DFT results

amorphous InGaZnO4, reaction Zn-O + H2 → Zn-H + H-O of one molecule with one Zn-O bond, at one 2.05 Å bond picked as typical, with the attacked Zn bonded to 5 O, and the leaving O to 2 In and 2 Zn at angles of 94°, 101° and 118° to the bond | r²SCAN on r²SCAN+rVV10 geometries (remark: barely checked against measurements; a learned potential made the glass; probably about 0.2 eV too low, to judge by coupled cluster on molecules; the search is unsure in glasses with a metal; reducing the cations instead may be far more favourable) | transition-state energy relative to the gas-phase molecule and pristine glass 1.74 eV | energy barrier relative to the most stable pre-reaction complex at the bond 0.40 eV
fluorinated wz-ZnO(10-10), 11.9 F nm⁻², ligand transfer F* + TiBr4 → Br* + TiFBr3, which hands Br to a top Zn atom (originally bonded to 4 F and 1 O), A = 1.34 nm² per surface cell | ωB97M-V//r²SCAN+rVV10 (remark: r2SCAN+rVV10 missed its lab check on barriers; a higher saddle may lie on the way; a lower path may exist; the barrier may be largely the molecule's release from another site; the surface is metastable, as it has a lower form) | ΔETS (relative to the separated reactants) -0.81 eV | reverse barrier height referenced to the adsorbed products 0.82 eV